Calculated properties

CH3-terminated Si(111), one impact of a neutral 25 eV Ar atom, incident along the normal, on a line that passes 1.03 Å from H 2.3 Å above the top and 1.30 Å from H 2.3 Å above the top, slab at 0 K, at the moment of the greatest force on the projectile | r²SCAN molecular dynamics (remark: one trajectory, not a mean) | force on the bombarding species: 8.3 eV/Å | projectile–Si nearest-neighbor distance: 1.97 Å | instantaneous penetration depth of the projectile from the topmost host atom (negative above it): 2.17 Å | E_kin,proj: 0.93 eV
rhombohedral Bi2Se3 [R-3m], O on Se's site, on the 6c site with 3 Bi neighbours at a mean 2.85 Å, with the pure elements as reservoirs | rev-vdW-DF2 with HSE06 band edges (remark: a lower state may be missing; not checked against measurements) | formation energy with the Fermi level at midgap: -0.81 eV | defect charge state q (E_F at midgap): 0.00 e